First-principles data

m-hafnium dioxide, La-on-Hf substitution neighboring a La-on-Hf substitution (LaHf–LaHf) by HSE06 hybrid DFT (remark: the host may rearrange around La_Hf–La_Hf(+1); a lower state of La_Hf–La_Hf(+1) may be missing; the host may rearrange around La_Hf(+1)) -> binding energy (positive if they attract) (La_Hf(0) + La_Hf(+1) → La_Hf–La_Hf(+1)) 0.88 eV